| Crystal | Space group | Case | Theory | Remark | Result |
|---|---|---|---|---|---|
| corundum (aluminum oxide) | - | point defect Cu(i), charge state +2, 1 unpaired electron, free-carrier scattering neglected, defect concentration 1×10²⁰ cm⁻³, directionally averaged | HSE06 (partly with r2SCAN force constants) + T-matrix and Boltzmann transport | the same calculation in r2SCAN missed its lab check on dopants that give free carriers; the defect's scattering is probably a little low; leaves out scattering by the defect's spin or reorientation | suppression of the phonon thermal conductivity at room temperature 29 %; 1/κ_defective − 1/κ_pristine at room temperature 11 m K/kW |
| c-boron nitride | - | point defect B(N), net magnetization 2 μB (q = 0), 1 μB (q = -1) | DD-r2SCAN + one-dimensional multiphonon theory with HSE06 coupling | the spin is unsure; from an extrapolated curve; other routes probably dominate; such values missed their lab check badly, and real capture can be far faster | direct multiphonon hole capture cross-section at room temperature, charge state -1 1.7e-19 cm² |
| SiO2(101) (α-cristobalite, 4.9 single silanols/nm²) | - | band of the umbrella of CH3 bonded to Hf (one mode per cell) at the reacting site after the step O-H* + HfCp2Me2 → O-Hf(C5H5)2Me* + CH4, simulation cell of 1.6 nm² | r2SCAN+rVV10 | such values missed their lab check in r2SCAN+rVV10; the product may have lower forms | band position (harmonic approximation) 1153 cm-1; harmonic wavenumber ν̃ of the deuterated analogue (D instead of H) 891 cm-1 |
| a-InGaO (In:Ga = 2:1) | - | O atom (bonded to 1 In and 2 Ga; 2.67 Å from the defect) at two interstitial H from a split H2 (charge 0; as one H on metal and a hydroxyl; the metals nearest to either H are In at 1.7 Å, Ga at 2.5 Å, In at 2.7 Å, In at 2.8 Å and In at 3.0 Å) | HSE06 on r2SCAN geometries | such values missed their lab check; a learned potential made the glass | ¹⁷O quadrupole coupling constant (C_Q) 5.70 MHz |
| hexagonal La2O3 | P-3m1 | Cr on La's site, charge -2, spin 5/2, about C1 symmetry, nucleus: La with 7 O at 2.39 to 2.76 Å, 5.4 Å from the atom with the most spin | DD-PBE0 on HSE06 geometries | this charge is never the stable one; the ground state is unsure | atomic spin population (Voronoi partitioning) 0.004 electrons |
| surface reaction CH3C(O)CHC(CH2)O_ads → CH2C(O)CHC(CH2)O_ads + H_ads on RuAl(110), Al/Ru termination | - | - | harmonic transition-state theory on r2SCAN+rVV10//rev-vdW-DF2 | the same calculation in rev-vdW-DF2 missed its lab check on barriers; the slab's lower magnetic state isn't used | log10 k_fwd (s⁻¹) at 200 °C 11.1; log10 k_fwd (s⁻¹) at 300 °C 11.4; log10 k_fwd (s⁻¹) at 400 °C 11.6; log10 of the reverse reaction rate per site in s⁻¹ at unit coverages and 300 °C 8.2 |
| reaction AlH3(N(CH3)3)* → AlH3* + N(CH3)3* on Al-terminated γ-TiAl(110) precovered with 8.8 CH3 per nm² | - | A = 1.37 nm² | r2SCAN+rVV10//rev-vdW-DF2 | the same calculation in rev-vdW-DF2 missed its lab check on clean surfaces' barriers; the surface itself rearranges; counts from the reactant's rearranged layer; the search may have missed a lower arrangement of the layer; may include a further rebuilding of the surface; the layer is metastable; only an estimate, as no saddle converged; the slab's lower magnetic state isn't used | ETS − E(gas-phase reactant) -0.95 eV; transition-state energy relative to that on the clean surface, both referenced to the gas phase 0.07 eV |
| yttrium atom replacing molybdenum next to a missing tellurium atom in a free-standing 2H-MoTe2 monolayer | - | - | hybrid DFT (HSE06) | not checked against measurements | E_bind (neutral pair from neutral constituents, energy released on pairing) 0.94 eV |
| alpha-quartz GeO2 | P3121 | N on O's site next to N on O's site, charge +1, C1 symmetry, local vibrational mode: the 3rd highest of 5, in a phonon gap | DFT (r2SCAN) | - | mode kinetic energy fraction on the top contributor of 3 nearby O atoms 0.33; fraction of the mode's kinetic energy on a nearby O atom (2nd largest contribution among 3 such atoms) 0.16; proportion of the vibrational mode's kinetic energy carried by one atom of the defect's nitrogen pair 0.15; fraction of the mode's kinetic energy on the other of the two defect N atoms 0.14; kinetic energy fraction of the mode localized on a Ge neighbor at 1.96 Å from the defect N 0.05; fractional contribution of a nearby oxygen atom to the kinetic energy of the mode (3rd highest of 3 such contributions) 0.04 |
| bixbyite indium(III) oxide | No. 206 | point defect Ni(i), q = +2, S = 2/2, without phonon–carrier scattering, n_def = 1×10²⁰ cm⁻³ | r2SCAN + T-matrix and Boltzmann transport | this method missed its lab check on dopants that give free carriers; the defect's scattering is probably a little low; leaves out scattering by the defect's spin or reorientation | κL at 200 K 18.1 W m⁻¹ K⁻¹; κL at 400 K 8.59 W m⁻¹ K⁻¹; κL at 600 K 5.88 W m⁻¹ K⁻¹ |
| In-Ga-Zn oxide (amorphous, 2:1:1 metal atomic ratio) | - | hydroxyl's O at interstitial H (charge +1) | LAK with a full core hole on r2SCAN geometries | such values missed their lab check; a learned potential made the glass; some sites aren't minima in HSE06; some sites include a lasting rearrangement of the glass | shift of the O K-edge absorption centroid relative to the same atom without the defect, mean over the 4 sites bonded to 1 In, 1 Ga and 1 Zn 1.08 eV; shift in the centre of gravity of the O K-edge absorption with respect to the same atom in the absence of the defect, mean across the 3 sites with 1 In and 2 Zn bonded neighbours 1.07 eV |
| clean InSb(110) | - | reaction GaCl3(g) → GaCl2* + Cl* (dissociative adsorption; GaCl2 goes to the Sb atom and Cl to the In atom) at two bonded surface atoms (bare In and bare Sb), 1.80 nm² cell | HSE06-D3(BJ)//r2SCAN+rVV10 | r2SCAN+rVV10 missed its lab check on barriers | activation energy from the adsorbed state 0.84 eV; transition-state energy relative to the separated reactants -1.42 eV; reverse barrier height Eb,rev 0.44 eV |